When Cu on Ge's site in Cu2CdGeSe4 in Pmn21 is calculated with r2SCAN with HSE06 band edges (remark: further charges may be stable), the number of unpaired electrons (q = 0) is 1 and the number of unpaired electrons (q = -1) is 0.00.